Simulation summary

1. hydroxylated α-cristobalite SiO2(101) (single silanols, 4.9 OH/nm²), Ti atom (bonded to 4 I, and to O of the surface) of intact adsorbed TiI4, adsorbate coverage of 0.61 per nm²: r2SCAN on r2SCAN+rVV10 geometries Bader charge of Ti (ground state) 1.72 e, Bader charge of Ti (with the core hole, counting its charge) 1.39 e, adsorbate's gain of Bader electrons with the core hole (which overstates the charge transfer) 0.10
2. dissociative attachment (e + CO → C⁻ + O, gas phase): r2SCAN-D4//ωB97X-D3(BJ) (remark: not checked against measurements) thermochemical threshold energy at 0 K 9.43 eV
3. Ru(EtCp)2 adsorbed on β-Si3N4(0001) with 6.0 OH and 6.0 NH per nm², undissociated, 0.67 molecules/nm²: HSE06-D3//r2SCAN+rVV10 (remark: not checked against measurements; the surface is metastable, as it has a lower form) adsorption energy (negative if bound) -0.91 eV
4. 0.25 ML O(fcc)/Ir(111)-(2×2), C atom (bonded to 3 H and O) of intact adsorbed MeOH, adsorbate coverage of 0.98 per nm²: PBEsol ΔSCF on r2SCAN+rVV10 geometries (remark: not checked against measurements) core-level C 1s binding-energy shift (relative to C bonded to 3 H and O in gaseous MeOH, after adding the adsorbate-free surface's work function) -0.81 eV
5. wet-chemical oxidation of the Ge–Ge bond in the germanium model GeH(OH)2-GeH3 with aqueous H2O2 as the oxidant, 1 M etchant, +3 explicit H2O, multi-step oxidation: ωB97M-V/C-PCM//B3LYP-D4 (remark: this method missed its lab check; the change with temperature is unreliable; a lower path may exist; ωB97M-V's barriers for Ge and SiGe are far above those from measured etch rates) log10 of the Eyring rate per bond in s⁻¹ (80 °C, 1 mol/L of etchant) -8.1
6. gas-phase ligand exchange between SiBr4 and SiH3N(CH3)2 to form SiBr3N(CH3)2 and SiH3Br: transition-state theory with Eckart tunneling on PBE0-D3(BJ)//ωB97X-D3(BJ) (remark: not checked against measurements; part of the path wasn't followed, so the barrier may be higher) log10 of the rate constant in cm³ molecule⁻¹ s⁻¹ (100 °C, high-pressure limit) -25.9, log10 of the rate constant in cm³ molecule⁻¹ s⁻¹ (200 °C, high-pressure limit) -23.8, log10 of the rate constant in cm³ molecule⁻¹ s⁻¹ (300 °C, high-pressure limit) -22.4, log10 of the rate constant in cm³ molecule⁻¹ s⁻¹ (400 °C, high-pressure limit) -21.4
7. elementary step CH3C(O)CHC(CH2)O* + * → CH3CCHC(CH2)O* + O* on Mo(321): rev-vdW-DF2 C-O distance in the transition state (breaking bond) 1.80 Å, magnitude of the transition state's imaginary frequency (rigid slab) 407 cm-1, net Bader charge on the adsorbate in the transition state -2.27 e, zero-point correction to the forward barrier -0.07 eV
8. NH2 adsorbed on Si(111), with one Cl on each top Si atom, coverage 0.87 per nm², reacted: its N on 2 Si, inserted into a surface bond, and in the surface 1 Si-Si bond opened: r2SCAN+rVV10 (remark: not checked against measurements; electrons probably enter the slab's conduction band, so it's sensitive to the cell and method; other products may be lower) reactive adsorption energy from the gas (negative if exothermic) -1.39 eV
9. Au(111) + 0.9 Cl nm⁻² (terrace), etch step *AuCl + *Cl → AuCl2(g) (the Au is an adatom, and takes Cl from the terrace), 1.16 nm^2 surface supercell: RPBE//r2SCAN+rVV10 (remark: not checked against measurements; the open-shell product is less sure; the saddle may be that of another motion) overall barrier (largest rise from any state to a later one, desorption included) 1.26 eV
10. baddeleyite-type hafnium oxide, Mg_Hf, q = -2: DFT (r2SCAN) on-site force constant of Mg (softest direction) 6.7 eV/Å², on-site force constant of Mg (intermediate direction) 8.1 eV/Å², on-site force constant of Mg (stiffest direction) 9.5 eV/Å²
11. HfSiO4 (I41/amd), vacancy of O, net spin 0 μB at charge -2 and 1 μB at charge -3: DD-r2SCAN (remark: the spin is unsure; a lower electronic state was found; such barriers missed their lab check, and real ones can be far lower) classical capture barrier from the configuration-coordinate curves (electron capture at charge -2) 0.01 eV, Marcus capture barrier (electron capture at charge -2) 0.01 eV
12. hydroxylated anatase TiO2(001), with 4.7 terminal OH per nm², reaction O-H* + SiCl4 → O-SiCl3* + HCl (first ligand exchange), 1.28 nm² cell: ωB97M-V//r2SCAN+rVV10 (remark: r2SCAN+rVV10 missed its lab check on barriers; a lower path may exist; a more strongly bound state lies off this path; the saddle covers only part of the step) activation barrier (from the adsorbed state) 0.68 eV, overall barrier (largest rise from any state to a later one, desorption included) 0.68 eV
13. pseudomorphic Al/Zn(0001): r2SCAN+rVV10 biaxial misfit strain (positive if stretched) (against its own fcc (111)) -8.0 %
14. niobium arsenide (NbAs) (No. 109), freestanding 0.81-nm-diameter nanowire oriented along the [100] direction, 10-atom Nb5As5 repeat unit: DFT (r2SCAN) density of states at the Fermi level 0.271 states/(eV atom)
15. Si36N22C28H54 model of a-SiCN:H at 39 at% H, one CH4 molecule, in the limiting constriction of one cell, whose centre lies 1.97 Å from the nearest atom of the undistorted network, shortest contact 1.91 Å for H···H: r2SCAN+rVV10 (remark: the glass is a bond-switching model; one of the path's saddles is unconfirmed, so the barrier may be too low) length of the hop over the barrier 3.4 Å, largest net move of an atom of the glass in the hop over the barrier 1.7 Å, barrier of that single hop from its shallower side (at coarser settings) 0.36 eV, barrier of that single hop from its deeper side (at coarser settings) 0.40 eV
16. dissociative electron attachment to gas-phase S(OH) giving OH⁻ and S: CCSD(T)//ωB97X-D3(BJ) (remark: not checked against measurements) thermochemical threshold energy at 0 K 1.42 eV
17. bare TiN(100) versus amorphous SiO2 with 4.1 OH per nm², initial uptake of dicarbonyl(methylcyclopentadienyl)(nitrosyl)molybdenum after the inhibitor butanethiol (100 Pa; a full layer wherever it stays), precursor at 10 Pa: transition-state theory on rev-vdW-DF2//r2SCAN+rVV10 (no better than guessing on published processes) (remark: this method missed its lab check on sticking probabilities; first steps on ideal surfaces, not a film's selectivity; one patch of a glass that a learned potential made; the slab has a lower form; this approach missed its lab check on selectivity; uptake on TiN(100) may be too low) log10 of the uptake rate on TiN(100) over that on SiO2 (150 °C) -43.5, log10 of the uptake rate on TiN(100) over that on SiO2 (250 °C) -35.7, log10 of the uptake rate on TiN(100) over that on SiO2 (350 °C) -30.3
18. amorphous In-Ga-Zn-O (In:Ga:Zn = 10:1:1), In atom (bonded to 6 O; 2.60 Å from the defect) at interstitial H (charge -1; as a hydroxyl; nearest metals In at 2.6 Å, In at 2.6 Å, In at 2.6 Å, In at 2.7 Å and In at 3.4 Å): DFT (r2SCAN) (remark: not checked against measurements; a learned potential made the glass; it may ionize in a larger cell; metals trap two of the electrons, and in HSE06 such forms are almost never as stable as charge +1; without the cell's charged background, about 0.2 eV higher per unit of positive charge; with the core hole its sign may differ) initial-state In 1s binding-energy shift (relative to its element's mean in the defect-free film) -0.36 eV, initial-state In 1s binding-energy shift (relative to the same atom without the defect) -0.11 eV
19. Hf2InPd2 (No. 127): TASK (remark: not checked against measurements; the lattice has imaginary phonons at 295 K in one or more functionals) product ρλ of resistivity and mean free path (constant mean free path, along a) 34.1 ×10⁻¹⁶ Ω m², product ρλ of resistivity and mean free path (constant mean free path, along c) 8.18 ×10⁻¹⁶ Ω m², product ρλ of resistivity and mean free path (constant mean free path, averaged over directions) 16.6 ×10⁻¹⁶ Ω m²
20. shorted PbTiO3-based FeCAP (P4mm phase, (001) orientation) with Pt(001) electrodes, 17 cation planes thick, ending in TiO2, fcc Pt strained to fit the film, abrupt single-domain model: LDA on r2SCAN+rVV10 geometries (remark: not checked against measurements; a band edge may be pinned at the Fermi level) out-of-plane electric field in the film (negative if it opposes the polarization) -1.5 MV/cm
21. glassy InGaZnO4, Ga atom (bonded to 4 O; 3.43 Å from the defect) at an O vacancy (charge +2; the missing O was bonded to 1 In, 1 Ga and 2 Zn; nearest metals Zn at 1.9 Å, Ga at 2.4 Å, Zn at 2.5 Å, In at 2.6 Å and Ga at 3.4 Å): LAK on r2SCAN geometries (remark: such values missed their lab check; a learned potential made the glass; includes a lasting rearrangement of the glass) quadrupole coupling C_Q of ⁷¹Ga -16.3 MHz
22. tantalum disilicide (TaSi2) (No. 180), B substituting for Si at the (0001) stacking fault, displacement vector 1/6[2-1-10]: RPBE on r2SCAN geometries (remark: not checked against measurements) segregation energy (on the site nearest the fault plane, negative if bound) 0.120 eV, segregation energy (on the lowest site near the fault, negative if bound) -0.007 eV
23. surface reaction Ta(NH)Cl4(ads) + H(ads) → Ta(NH)Cl3(ads) + HCl(ads) on N-terminated ε-TaN(10-11): rev-vdW-DF2 (remark: this method missed its lab check; a bond is so stretched that an adsorbate may be little more than its pieces; the barrier may be far too high, as the path may not begin at the reactant's lowest pose; only an estimate, as no saddle converged; a reactant or product has no intact minimum) activation barrier from the separately adsorbed reactants 2.40 eV
24. amorphous InGaZn4O7 with an amorphous HfO2 overlayer, O atom (bonded to 1 Ga at 1.83 Å, 2 Zn at 2.02 to 2.17 Å and 1 In at 2.24 Å; 6.6 Å into the amorphous InGaZn4O7 from the interface) in a stack: HSE06 ΔSCF (remark: atoms' shifts narrowly missed their lab check; one small model of the interface) core-level O 1s binding-energy shift (relative to the mean line inside the amorphous InGaZn4O7) 0.19 eV
25. gas-phase ion-pair formation e⁻ + GaMe2(SH) → GaMe(SH)⁺ + CH3⁻ + e⁻: ωB97M-V//ωB97X-D3(BJ) (remark: not checked against measurements) thermochemical threshold energy at 0 K 9.72 eV
26. free pair of neutral scandium and nickel atoms, lowest electronic state found, relative to the separated-atom limit: scalar-relativistic ωB97M-V (remark: not checked against measurements) interaction energy (0.2 Å apart) 10901.2 eV, interaction energy (0.25 Å apart) 6660.0 eV, interaction energy (0.3 Å apart) 4267.4 eV, interaction energy (0.35 Å apart) 2875.4 eV, interaction energy (0.4 Å apart) 2031.3 eV, interaction energy (0.45 Å apart) 1482.9 eV
27. amorphous In-Ga-Zn-O (In:Ga:Zn = 4:2:3), In atom (with a share of the trapped electrons; neighbours O at 2.15, 2.29 and 2.39 Å; nearest metal Zn at 2.67 Å; 1.36 Å from the defect) at an O vacancy (charge 0; the missing O was bonded to 1 In, 1 Ga and 1 Zn; nearest metals In at 1.4 Å, Zn at 1.9 Å, Zn at 2.7 Å, Ga at 3.1 Å and In at 3.4 Å): DFT (r2SCAN) (remark: such values missed their lab check, which had only other elements; a learned potential made the glass) quadrupole coupling C_Q of ¹¹⁵In -453 MHz, field-gradient asymmetry η 0.13
28. Al substituted at the W position in non-crystalline W2N, mean value over the sites sampled: RPBE on r2SCAN geometries (remark: not checked against measurements; a learned potential made the glass; some hops don't start from their lowest state; sites were chosen for an easy hop of the host's atom) binding energy to a neighbouring W vacancy (positive if they attract) 0.01 eV
29. gaseous SiF3(NH2), name: aminotrifluorosilane: ωB97X-D3(BJ) zero-point energy 0.967 eV, lowest harmonic wavenumber 111 cm-1, highest harmonic wavenumber 3730 cm-1
30. reaction Ru(acac)2(CO)2* → Ru(acac)(CO)2* + acac* on Ru(0001) precovered with 1.3 acac per nm², 1.59 nm² cell, acac: acetylacetonate: RPBE//rev-vdW-DF2 (remark: the barrier may be too high, as the path starts above the reactants' lowest state; the saddle is mainly another motion than the bond's breaking; the clean surface's value is doubtful) energy of the transition state less that on the clean surface, both relative to the gas 0.33 eV
31. one Ru atom on free-standing monolayer 1H-WS2 with two neighbouring empty S columns, where it lands, in a periodic sheet of 77 atoms: r2SCAN+rVV10 highest filled level relative to the vacuum (on the atom's side) -5.20 eV, lowest empty level relative to the vacuum (on the atom's side) -4.66 eV
32. gaseous AlPhCl⁺, cation of: chloro(phenyl)aluminium: ωB97M-V//ωB97X-D3(BJ) ground-state spin multiplicity 1